{"compound": "AlNiPt₂", "space_group": "P4/mmm", "method": "r2SCAN", "plasma frequency [eV]": 4.37, "rms Fermi velocity [×10⁵ m/s]": 4.89, "resistivity times mean free path [×10⁻¹⁶ Ω m²]": 13.6, "lowest plasma frequency [eV]": 4.15, "highest plasma frequency [eV]": 4.78, "resistivity times mean free path along best axis [×10⁻¹⁶ Ω m²]": 12.4}
{"compound": "NaS₃TlU", "space_group": "P2₁/m", "method": "r2SCAN+rVV10", "plasma frequency [eV]": 0.28, "rms Fermi velocity [×10⁵ m/s]": 0.50, "resistivity times mean free path [×10⁻¹⁶ Ω m²]": 473, "lowest plasma frequency [eV]": 0.10, "highest plasma frequency [eV]": 0.45, "resistivity times mean free path along best axis [×10⁻¹⁶ Ω m²]": 227}
{"compound": "I₈LiSc₃", "space_group": "R3̄m", "method": "r2SCAN+rVV10", "plasma frequency [eV]": 1.61, "rms Fermi velocity [×10⁵ m/s]": 3.61, "resistivity times mean free path [×10⁻¹⁶ Ω m²]": 70.4, "lowest plasma frequency [eV]": 0.46, "highest plasma frequency [eV]": 1.95, "resistivity times mean free path along best axis [×10⁻¹⁶ Ω m²]": 48.3}
{"compound": "MoSc₄Si₃", "space_group": "I4/mcm", "method": "r2SCAN", "plasma frequency [eV]": 2.38, "rms Fermi velocity [×10⁵ m/s]": 2.34, "resistivity times mean free path [×10⁻¹⁶ Ω m²]": 23.4, "lowest plasma frequency [eV]": 2.20, "highest plasma frequency [eV]": 2.69, "resistivity times mean free path along best axis [×10⁻¹⁶ Ω m²]": 21.7}
{"compound": "Al₁₅Pt₆Sc₂", "space_group": "Cmcm", "method": "r2SCAN", "plasma frequency [eV]": 3.49, "rms Fermi velocity [×10⁵ m/s]": 4.94, "resistivity times mean free path [×10⁻¹⁶ Ω m²]": 21.9, "lowest plasma frequency [eV]": 2.43, "highest plasma frequency [eV]": 3.92, "resistivity times mean free path along best axis [×10⁻¹⁶ Ω m²]": 17.9}
{"compound": "AgPd₁₂Sn₃", "space_group": "P4/mmm", "method": "r2SCAN", "plasma frequency [eV]": 2.94, "rms Fermi velocity [×10⁵ m/s]": 2.69, "resistivity times mean free path [×10⁻¹⁶ Ω m²]": 17.6, "lowest plasma frequency [eV]": 2.63, "highest plasma frequency [eV]": 3.08, "resistivity times mean free path along best axis [×10⁻¹⁶ Ω m²]": 16.8}
{"compound": "Rh2CrGa", "space_group": "Fm-3m", "method": "r2SCAN", "plasma frequency [eV]": 2.15, "rms Fermi velocity [×10⁵ m/s]": 1.67, "resistivity times mean free path [×10⁻¹⁶ Ω m²]": 19.6}
{"compound": "ScTiZr₄", "space_group": "C2/c", "method": "r2SCAN", "plasma frequency [eV]": 2.29, "rms Fermi velocity [×10⁵ m/s]": 2.06, "resistivity times mean free path [×10⁻¹⁶ Ω m²]": 20.6, "lowest plasma frequency [eV]": 1.54, "highest plasma frequency [eV]": 2.96, "resistivity times mean free path along best axis [×10⁻¹⁶ Ω m²]": 13.1}